Simulation summary

compound  space group  functional  modulus of rigidity (G) [GPa]  modulus of elasticity [GPa]
monoclinic TaAlSrO5  C2/c, No. 15  r²SCAN  64  164
monoclinic Sc7C5  C2/m, No. 12  r2SCAN+rVV10  50  132
LiOH  P4/nmm  r2SCAN+D4  11  30
tetragonal SnMnRu2  I4/mmm, No. 139  r²SCAN  110  278
tetragonal AuPt4Fe5  P4/m, No. 83  r²SCAN  88  230
In3Ga5O12  Ia-3d  r²SCAN  74  194
orthorhombic TaS2Br2  Fddd, No. 70  r²SCAN  17  42
orthorhombic WCuAgS4  I222, No. 23  r²SCAN  13  33
antiperovskite La3InN  Pm-3m  PBEsol  45  112
hexagonal Ti3HfN4  P63/mmc, No. 194  r²SCAN  191  470
trigonal CuPt2B2  P-3m1, No. 164  r²SCAN  46  125
trigonal Be2TiC2  P-3m1, No. 164  r²SCAN  231  521
RaRhCu  Imma  PBEsol  25  67
monoclinic ScCs6Sb3  P21/m, No. 11  r2SCAN+rVV10  7  18
orthorhombic GaZnPS  Pmn21, No. 31  r²SCAN  45  115
orthorhombic SnTi8O  C2221, No. 20  r²SCAN  55  142